ordered W0.5Mo0.5SeTe (P3m1), biaxially strained by -1% in the (0001) plane
functional: PBE+D3(BJ)
harmonic average of the effective mass of holes over crystal directions: 1.136 mₑ
E_strained − E_unstrained: 2.808 meV atom⁻¹
average in-plane stress (tensile positive): -1.970 GPa

GaB3N2P2 (Pmm2)
functional: rVV10
computed smallest direct gap: 1.442 eV

Cu11Ag3Co2 (P3m1), [0001] axis strained uniaxially by -2.4%
functional: DFT (PBEsol)
density of states within about 0.4 eV of the Fermi energy: 0.480 states/eV per atom
near-E_F spin polarization: -37.38 %
largest local magnetic moment (spin contribution): 1.618 μ_B

PdPtSe2S2, 2D sheet, +0.5% uniaxial strain along the shortest lattice vector
functional: HSE06@PBE
remark: doubtful
electron affinity: 4.26 eV

2H-tin disulfide, [1-100] axis strained uniaxially by -2.4%
functional: PBE+D3(BJ)
computed smallest direct gap: 1.851 eV
experiment: unstrained SnS2 (CdI2 type (C6), P-3m1): smallest direct gap = 2.88 eV (direct transition, optical absorption)

rhombohedral molybdenum disulfide
functional: GW (G0W0 from PBE)
computed smallest direct gap: 2.256 eV

CoAg2GeO4 (P-3m1)
functional: PBE+D3(BJ)
volume: 12.8 A^3/atom

Ca3AsCl3 (Pm-3m)
functional: DFT (PBEsol)
volume: 26.3 A^3/atom